Computed values

formula & system & theory & remark & potential energy change ΔE$_{pot}$ from the resting slab and far-off projectile [eV] \\
\hline
free monolayer of h-BN & one impact of a neutral 50 eV Ar atom, incident at 30° from the normal, on a line that passes 1.61 Å from B at the top and 0.39 Å from N at the top, slab at 0 K, at the moment of the greatest force on the projectile & PBEsol on r²SCAN geometries & not checked against measurements; one trajectory, not a mean & 15.53 \\
fluorinated monoclinic HfO2(-111), with 18.3 F per nm², after adding 6.1 HF per nm² & one impact of a neutral 50 eV Ar atom, 0 K slab, normal-incidence trajectory whose line lies 1.12 Å from H 2.2 Å under the top and 0.58 Å from O 2.9 Å under the top, taken at the projectile's force maximum & PBEsol on r²SCAN geometries & not checked against measurements; one trajectory, not a mean & 15.41 \\
Br-Si(100)(2×1) with one Si-Br bond on each dimer atom & one impact of a neutral 25 eV Ne atom, normal incidence aimed 0.93 Å from Br and 0.70 Å from Si, the first 2.1 Å above the top and the second at the top, slab at 0 K, at F$_{max}$ on the projectile & RPBE on r²SCAN geometries & not checked against measurements; one trajectory, not a mean & 12.76 \\